Simulation summary

| formula | symmetry | system | theory | strain energy per atom [meV atom⁻¹] | mean biaxial stress (tension positive) [GPa] |
|---|---|---|---|---|---|
| zinc cyanamide | R$\bar{3}$m, rhombohedral | under biaxial strain of -2.4% in the (11$\bar{2}$0) plane | vdW-DF-cx | 11.54 | -7.351 |